Crystal & Case & Functional & Remark & Result \\
\hline
amorphous SiO2 bearing 4.1 OH groups per square nanometer & surface O atom (bonded to Si, and to Ga of the adsorbate; 0.4 Å below the adsorbate-free surface's top heavy atom) beside the adsorbed product of the step O-H* + (O)2GaEt* → (O)3Ga* + C2H6 (earlier: GaEt3 binds at O-H and loses Et as C2H6, then the grafted group loses Et as C2H6 to another O-H), coverage 0.69 per nm² & r2SCAN ΔSCF on r2SCAN+rVV10 geometries & its lab check passed, but had no case like this; one small patch, and a learned potential made the glass; the surface is metastable, as it has a lower form; the product may have lower forms & core-level O 1s binding energy (from the vacuum level of the adsorbate-free surface, calibrated to one measured line) 537.26 eV; core-level O 1s binding-energy shift (relative to the substrate's own line) -0.95 eV; initial-state part of the O 1s shift (relative to the substrate's own line) -0.76 eV; final-state (screening) part of the O 1s shift (relative to the substrate's own line) -0.19 eV \\
hydroxyl-covered monoclinic HfO2(-111) with OH densities of 2.3 nm⁻² (terminal) and 2.3 nm⁻² (bridging) & surface O atom (bonded to 2 Hf, and to C of the adsorbate; 0.9 Å below the adsorbate-free surface's top heavy atom) beside intact adsorbed butanal, coverage 0.76 per nm² & HSE06 ΔSCF on r2SCAN+rVV10 geometries & its lab check passed, but had no case like this; a bond of the surface opens & core-level O 1s binding energy (from the vacuum level of the adsorbate-free surface, calibrated to one measured line) 536.34 eV; core-level O 1s binding-energy shift (relative to the substrate's own line) 1.15 eV \\
hydroxylated α-Al2O3(0001) surface with 15.3 bridging OH groups per nm² & surface O atom (bonded to 2 Al, and to C of the adsorbate; accepting an H bond from O; level with the adsorbate-free surface's top heavy atom) beside reacted CH2 (turned into CH3 (with H from the slab, on O)), coverage 0.73 per nm² & HSE06 ΔSCF on r2SCAN+rVV10 geometries & other products may be lower & core-level O 1s binding energy (from the vacuum level of the adsorbate-free surface, calibrated to one measured line) 535.51 eV; core-level O 1s binding-energy shift (relative to the substrate's own line) 1.35 eV \\